Computed values

Within B3LYP-D4/C-PCM, the intermediate in the aqueous cleavage of the Si-O bond of SiH₂(GeH₃)-OH (a cluster model of SiGe) by HF with H₃O⁺ (3 further explicit waters, etchant at 1 mol/L, its parts already together, associative path; at this point: adduct) is found to have a silicon–oxygen separation along the bond to the leaving group of 2.332 angstrom, an interatomic distance between Si and F in the new bond of 1.685 angstrom and a new bond–leaving group bond angle of 175 °.
Within B3LYP-D4/C-PCM, the second intermediate in the aqueous cleavage of the Si-O bond of SiF3-OGa(OH)2(H2O) (a cluster model of a silicate of Ga) by HF (3 further explicit waters, etchant at 1 mol/L, associative path; at this point: adduct) is found to have a silicon–oxygen separation along the bond to the leaving group of 1.693 angstrom.
the fourth transition state in the aqueous cleavage of the Si-O bond of Si(OH)3-OB(OH)2 (a cluster model of borosilicate glass) by HF with H3PO4 (3 further explicit waters, etchant at 1 mol/L, its parts already together, associative path; at this point: Si-O breaks) was studied in B3LYP-D4/C-PCM, where its silicon–oxygen separation along the bond to the leaving group equals 2.171 angstrom and its unsigned wavenumber of the imaginary mode equals 86 cm^-1.
Within B3LYP-D4/C-PCM, the second intermediate in the aqueous cleavage of the Si-O bond of SiF3-OTi(OH)3 (a cluster model of a silicate of Ti) by acid hydrolysis with H3O⁺ (3 further explicit waters, etchant at 1 mol/L, associative path; at this point: adduct) is found to have a silicon–oxygen separation along the bond to the leaving group of 1.679 angstrom.
the gas-phase ligand exchange SiH(OCH3)3 + BH3 → SiH2(OCH3)2 + BH2OCH3 was studied in ωB97X-D3(BJ), where its bond length r(Si–O) (reactant 1, reacting bond) equals 1.63 angstrom, its BO_Mayer(Si–O) of the reacting bond in reactant 1 equals 1.19, its Hirshfeld charge of Si in the first reactant equals 0.50 e, its B–H bond length (reacting bond, second reactant) equals 1.20 angstrom, its B–H Mayer bond order in the second reactant (reacting bond) equals 0.98 and its Hirshfeld charge at the B center of the second reactant equals 0.18 e.
the fourth transition state in the aqueous cleavage of the Si-O bond of SiF3-OAl(OH)2(H2O) (a cluster model of a silicate of Al) by HF with H3O⁺ (3 further explicit waters, etchant at 1 mol/L, its parts already together, associative path; at this point: 2 H transfers) was studied in B3LYP-D4/C-PCM, where its silicon–oxygen separation along the bond to the leaving group equals 1.814 angstrom and its unsigned wavenumber of the imaginary mode equals 418 cm^-1.
Within B3LYP-D4/C-PCM, the second reaction intermediate (IM2) in the aqueous-phase Si–O scission of the SiO₂ model cluster SiF₃-OSi(OH)₃ by HF (2 further explicit waters, etchant at 1 mol/L, associative path; at this point: adduct) is found to have a silicon–oxygen separation along the bond to the leaving group of 1.908 angstrom.
the second activated complex formed as water breaks the Si–O bond of Si(OSiH₃)(OH)₂-OSiH₃ (a cluster mimicking SiO₂) in an aqueous medium (no further explicit waters, etchant at 1 mol/L, associative path; at this point: Si-O breaks and H transfer) was studied in B3LYP-D4/C-PCM, where its silicon–oxygen separation along the bond to the leaving group equals 1.958 angstrom and its unsigned wavenumber of the imaginary mode equals 1251 cm^-1.
Within B3LYP-D4/C-PCM, the second intermediate in the aqueous cleavage of the Si-O bond of Si(OH)3-OSi(OH)3 (a cluster model of SiO2) by water (6 further explicit waters, in pure water, associative path; at this point: adduct) is found to have a silicon–oxygen separation along the bond to the leaving group of 1.773 angstrom.
Within ωB97X-D3(BJ), the gas-phase protolysis Si(OCH3)4 + CH3CH2OH → Si(OCH2CH3)(OCH3)3 + CH3OH is found to have a new Si–O bond length in the first product of 1.63 angstrom, a Si–O Mayer bond order in the first product (new bond) of 1.22, a Hirshfeld stockholder charge on the first product's silicon atom of 0.55 e, a r(H–O) for the bond formed in the second product of 0.96 angstrom and a Mayer bond index for the H-O bond formed in the second product of 0.98.
Within B3LYP-D4/C-PCM, the fourth intermediate in the aqueous cleavage of the Si-O bond of SiF3-OAl(OH)2(H2O) (a cluster model of a silicate of Al) by HF (3 further explicit waters, etchant at 1 mol/L, associative path; at this point: adduct) is found to have a silicon–oxygen separation along the bond to the leaving group of 1.856 angstrom.
Within B3LYP-D4/C-PCM, the first transition state in the aqueous cleavage of the Si-O bond of Si(OH)F2-OSi(OH)3 (a cluster model of SiO2) by F⁻ with NH4⁺ (3 further explicit waters, etchant at 1 mol/L, its parts already together, associative path; at this point: Si-F forms) is found to have a silicon–oxygen separation along the bond to the leaving group of 1.611 angstrom, an unsigned wavenumber of the imaginary mode of 163 cm^-1, a length of the partially formed Si-F bond of 2.343 angstrom and an angle between the incoming and leaving groups at the reaction center of 84 °.
the first intermediate in the aqueous cleavage of the Si-O bond of Si(NH2)2(OH)-OSiH3 (a cluster model of silicon oxynitride) by H3PO4 with H3O⁺ (3 further explicit waters, etchant at 1 mol/L, its parts already together, associative path; at this point: adduct) was studied in B3LYP-D4/C-PCM, where its silicon–oxygen separation along the bond to the leaving group equals 1.648 angstrom.